Task: estimate the r²SCAN result for an O atom (bonded to 2 Ga and 1 Zn; 2.74 Å from the defect) at an O vacancy holding one H (charge -1; as H on metal; the missing O was bonded to 1 In and 2 Ga; nearest metals Ga at 1.5 Å, Zn at 1.6 Å, Zn at 2.3 Å, Ga at 2.5 Å and Ga at 3.0 Å) in a-InGaZnO4 (remark: not checked against measurements; a learned potential made the glass; metals trap two of the electrons, and in HSE06 such forms are almost never as stable as charge +1; without the cell's charged background, about 0.2 eV higher per unit of positive charge; with the core hole its sign may differ).
Answer: initial-state O 1s binding-energy shift (relative to its element's mean in the defect-free film) -0.43 eV and initial-state O 1s binding-energy shift (relative to the same atom without the defect) -0.12 eV